DFT results

crystal & system & theory & remark & surface-normal component of the infrared intensity per cell [km/mol] \\
\hline
hydroxylated (101) face of α-cristobalite SiO₂ with 4.9 OH nm⁻² present as single silanols & band of the O-H stretch of hydrogen-bonded OH bonded to Hf and Si (one mode per cell) at the reacting site after the step O-HfI3* + H → O-HfI2* + HI (earlier: HfI4 binds at O-H and loses I as HI), cell area 1.6 nm² & r²SCAN+rVV10 & not checked against measurements; the product may have lower forms & 0.3 \\